monoclinic HfO2 (P2_1/c), vanadium substituting for Hf, charge -1, spin 1, about C1 symmetry, nucleus: Hf with 7 O at 2.04 to 2.25 Å, 3.4 Å from the atom with the most spin by HSE06 => spin-up minus spin-down electron count in the atom's Voronoi cell 0.001 electrons
4H-SiC (P63mc), Be on Si's site next to interstitial F, 4H polytype, charge 0, spin 1/2, on the hexagonal site of Si, about Cs symmetry, nucleus: Si with 4 C at 1.88 to 1.89 Å, 4.54 Å from the atom with the most spin by PBEsol on HSE06 geometries => spin-up minus spin-down electron count in the atom's Voronoi cell 0.009 electrons
diamond cubic Si (Fd-3m), interstitial Ca, charge 0, spin 1, about C3v symmetry, nucleus: Si with 4 Si at 2.34 to 2.36 Å, 4.56 Å from the atom with the most spin, mean of 6 alike by DD-PBE0 on HSE06 geometries (remark: probably depends on the cell's size) => spin-up minus spin-down electron count in the atom's Voronoi cell 0.012 electrons